Simulation summary

| compound | system | theory | remark | ¹⁷O quadrupolar coupling constant C_Q [MHz] |
|---|---|---|---|---|
| amorphous InGaZnO4 with a low mass density of 5.24 g cm⁻³ | O atom (bonded to 1 In and 2 Ga; 3.22 Å from the defect) at an O vacancy holding one H (charge -1; as H on metal; the missing O was bonded to 1 In, 1 Ga and 1 Zn; nearest metals Zn at 1.6 Å, Ga at 2.1 Å, In at 2.7 Å, In at 3.6 Å and In at 3.7 Å) | HSE06 on r2SCAN geometries | such values missed their lab check; a learned potential made the glass; metals trap two of the electrons, and in HSE06 such forms are almost never as stable as charge +1; includes a lasting rearrangement of the glass | -3.76 |